DFT results

Compound, Symmetry, Case, experiment, Functional, Remark, Calculated band-gap energy [eV]
NaAlSnTeSe3, P1, at 6 GPa, -, HSE06, -, 2.54
rhombohedral Mo2O3, R-3c, -, -, HSE06, -, 0.00
delta-TiN, -, -, "band gap 0 eV (rock-salt (B1), a metal, no gap)", LDA (VWN), -, 0.00
rhombohedral Hf2LaNaO6, R3, -, -, DD-r²SCANH, -, 6.86
rhombohedral PtCdH6, R-3, with the lattice vectors of PdPtH6, -, r²SCAN, -, 1.41
orthorhombic ZnPbCd2STe3, Amm2, -, -, r²SCANh+SOC, -, 0.77
tetragonal Ti3Si4, I4/mmm, with the lattice vectors of W3Si4, -, r²SCAN+rVV10+SOC, -, 0.00
monoclinic ordered Pd4Sn0.5Ge0.5, C2/m, -, -, PBEsol, -, 0.00
AlW2C2, Immm, -, -, HSE12s+SOC, -, 0.00
trigonal Nb3Se2Te4, P3m1, at a pressure of 1 GPa, -, LDA, -, 0.00
monoclinic Cd3SbCl3, Pm, -, -, DD-PBE0, -, 1.85
orthorhombic Pd2NiNb3Ti6, Cmmm, [100]–[001] shear strain: +1.12%, -, BEEF-vdW, -, 0.00
hexagonal IrLaGe, P-6m2, -, "IrLaGe (tI12 (LaPtSi), I41md): band gap 0 eV (a metal, no gap)", HISS+SOC, -, 0.00
monoclinic YLi3As2, C2/m, -, -, PBEsol, doubtful: the gap is so narrow that the bands may be crossed or inverted, 0.02
tetragonal Ru2LaSi2N, I4/mmm, -3% strain applied along the [110] axis, -, r²SCAN, -, 0.00
MgCdSSe, P4/mmm, -, -, WC, -, 0.00